MgCaP2Se6, neutral Mg on the Se site in a sheet, simulation box of 30 atoms
functional: hybrid DFT (HSE06)
remark: doubtful
IP: 6.04 eV

Ga2In2CdZnSe4Te4 (C2)
functional: hybrid DFT (HSE06)
mh* (harmonic average over directions): 0.294 m₀
formation energy referenced to the C2 phases of CdInGaSe2Te2 and ZnInGaSe2Te2: 3.203 meV atom⁻¹

In4Cu2Au, film with its surfaces parallel to the (100) planes, thickness: approx. 11 Å, indexing: ordered cell, substitution: Sn for outermost In
functional: DFT (r2SCAN)
density of states within about 0.2 eV of the Fermi energy: 0.385 states/eV per atom

Co9WTa2 (P-3m1)
functional: DFT (r2SCAN)
remark: doubtful: it includes the strain energy of another functional's geometry
formation enthalpy: -0.01 eV/atom

AlWO4 (C2/m), Re-on-W substitution, on 1 of 6 sublattice sites
functional: DFT (PBEsol)
net magnetic moment of the simulation cell (spin only): 1 Bohr magnetons
maximum spin magnetic moment on a single atom: 0.361 Bohr magnetons

BiSn2Au6 (C2/c), (001) facet, thickness t = 14.0 Å
functional: r2SCAN+D3(BJ)
electron work function: 4.30 eV

Sn3Ge8Si (Cm), As substituting for Ge (site 8 of 8), 1 in 24
functional: SCAN
remark: doubtful: it includes the strain energy of another functional's geometry
substitution energy E_sub: 0.26 eV

NbW2Mo8 (C2/m), (001) surface, 11.9 Å film
functional: r2SCAN+SOC
remark: doubtful: it includes the strain energy of another functional's geometry
γ_surf: 3.49 J m-2